Na4CdAs2 (space group R-3m, rhombohedral)
functional: PBEsol
formation enthalpy: -0.35 eV/atom

Y6In2CN (space group P4/mmm, tetragonal)
functional: r2SCAN
formation enthalpy: -0.99 eV/atom

Li3Ga (space group Fm-3m, cubic)
functional: LAK
remark: doubtful: it includes the strain energy of another functional's geometry
formation enthalpy: -0.18 eV/atom

MnCo3 (space group P-6m2, hexagonal)
functional: PBEsol
remark: doubtful
formation enthalpy: 0.01 eV/atom

Mo2CoNiSi2 (space group F-43m, cubic)
functional: optPBE-vdW
remark: doubtful: it includes the strain energy of another functional's geometry
formation enthalpy: -0.04 eV/atom

Rb3RhO4 (space group I4/mmm)
functional: HSE06
remark: doubtful: it includes the strain energy of another functional's geometry
formation enthalpy: -1.02 eV/atom

ordered CuBS0.5Se1.5 (space group P1, triclinic)
functional: PET-OMat-S+D3(BJ) (machine-learned potential)
formation enthalpy: -0.18 eV/atom

TiCr2RuC2 (space group P63/mmc, hexagonal)
functional: r2SCAN
remark: doubtful: it includes the strain energy of another functional's geometry
formation enthalpy: -0.20 eV/atom

CoPtNiSi3 (space group Pmm2)
functional: PBEsol
formation enthalpy: -0.41 eV/atom

C14H4Se12 (space group P-1, triclinic)
functional: r²SCAN+D3(BJ)-ATM
remark: doubtful: it includes the strain energy of another functional's geometry
formation enthalpy: 0.45 eV/atom

TaWMo4RhIr (space group Pmm2, orthorhombic)
functional: r2SCAN
formation enthalpy: -0.10 eV/atom

CrGa3 (space group I4/mmm, tetragonal)
functional: HSE06
remark: not the ground state; doubtful
formation enthalpy: -0.01 eV/atom

CaBiS2Br (space group C2/m, monoclinic)
functional: MACE-MPA-0 (machine-learned potential)
formation enthalpy: -1.29 eV/atom

PbGeTeO6 (space group P-6c2, hexagonal)
functional: SevenNet-l3i5 (machine-learned potential)
formation enthalpy: -1.32 eV/atom

Ag3O2 (space group R-3m, rhombohedral)
functional: LDA
remark: doubtful: it includes the strain energy of another functional's geometry
formation enthalpy: -0.11 eV/atom

Y3P2 (space group R-3m, rhombohedral)
functional: MACE-MPA-0 (machine-learned potential)
formation enthalpy: -1.28 eV/atom

LiLa2AgO2S2 (space group P-4m2, tetragonal)
functional: HSE06
formation enthalpy: -2.41 eV/atom

Y4H11F (space group Cm, monoclinic)
functional: r²SCAN-L
remark: doubtful: it includes the strain energy of another functional's geometry
formation enthalpy: -0.99 eV/atom

Ag3CuSe2 (space group Ibam)
functional: PET-OMAD-S (machine-learned potential)
remark: doubtful: it relaxed to a cell whose proportions differ from the given one's by over 8%
formation enthalpy: -0.01 eV/atom

Sc4SSe5 (space group C2/m)
functional: N12
remark: doubtful: it includes the strain energy of another functional's geometry
formation enthalpy: -1.51 eV/atom

HfZrVS6 (space group P3m1, trigonal)
functional: rev-vdW-DF2
formation enthalpy: -1.43 eV/atom

InGa4P3Bi2 (space group R3m, rhombohedral)
functional: PBEsol
formation enthalpy: -0.08 eV/atom

Zr2Al3Ni (space group R-3m, rhombohedral)
functional: PBEsol
formation enthalpy: -0.59 eV/atom

Cr3GeP (space group Cmcm)
functional: r2SCAN
remark: doubtful: it includes the strain energy of another functional's geometry
formation enthalpy: 0.17 eV/atom

Re2MoSe2Te4 (space group P3m1)
functional: HSE06
remark: doubtful: it includes the strain energy of another functional's geometry
formation enthalpy: -0.07 eV/atom

ordered Mg0.25Zn0.75Se0.5Te0.5 (space group Pmm2, orthorhombic)
functional: PET-OMat-S+D3(BJ) (machine-learned potential)
formation enthalpy: -0.62 eV/atom

Ti2MoSn (space group P42/mmc, tetragonal)
functional: PET-OMat-S (machine-learned potential)
formation enthalpy: -0.24 eV/atom

Y3Co7Ni2 (space group R-3m)
functional: rev-vdW-DF2
remark: doubtful: it includes the strain energy of another functional's geometry
formation enthalpy: -0.24 eV/atom

TiNi6Ga (space group P4/mmm, tetragonal)
functional: PBEsol
formation enthalpy: -0.44 eV/atom

CdPb4Se5 (space group I4/mmm)
functional: PBEsol
formation enthalpy: -0.51 eV/atom

ordered TaMo0.75W0.25 (space group P4/mmm, tetragonal)
functional: PBEsol
formation enthalpy: -0.17 eV/atom

K2LaSbTe3S (space group Pm, monoclinic)
functional: r²SCAN+D3(BJ)+SOC
formation enthalpy: -1.27 eV/atom